Simulation summary

Compound, Case, Theory, Remark, Result
stepped H-covered Si(001)-(2×1) with SB steps of the rebonded type, "reaction PH3(g) + H* → PH2* + H2(g) (exchange with a surface group; the two bonds swap partners) at a surface Si atom that is rebonded to a step, 4.73 nm² supercell", transition-state theory on r²SCAN+rVV10, not checked against measurements, "decadic logarithm of the rate per available site in 1/s, from the gas phase over the barrier, at 1 Torr and 400 °C -11.2; decadic logarithm of the rate per available site in 1/s, from the gas phase over the barrier, at 1 Torr and 600 °C -7.9; decadic logarithm of the rate per available site in 1/s, from the gas phase over the barrier, at 1 Torr and 800 °C -5.8; decadic logarithm of the rate per available site in 1/s, from the gas phase over the barrier, at 1 Torr and 1000 °C -4.3; log10 k (s⁻¹) for barrier crossing from the adsorbed state, 400 °C -3.3"
clean Si(001)-2×1, "reaction SbH3(g) → SbH2* + H* (dissociative adsorption) at the two atoms of one dimer (bare Ge and bare Ge), 2.36 nm² cell", transition-state theory on HSE06-D3(BJ)//r²SCAN+rVV10, r2SCAN+rVV10 missed its lab check on barriers; a barrierless path may exist, "decadic logarithm of the rate per available site in 1/s, from the gas phase over the barrier, at 1 Torr and 600 °C 4.4; decadic logarithm of the rate per available site in 1/s, from the gas phase over the barrier, at 1 Torr and 800 °C 4.1; decadic logarithm of the rate per available site in 1/s, from the gas phase over the barrier, at 1 Torr and 1000 °C 3.9; log10 k (s⁻¹) for barrier crossing from the adsorbed state, 400 °C 7.3; log10 k (s⁻¹) for barrier crossing from the adsorbed state, 600 °C 8.5; log10 k (s⁻¹) for barrier crossing from the adsorbed state, 800 °C 9.2"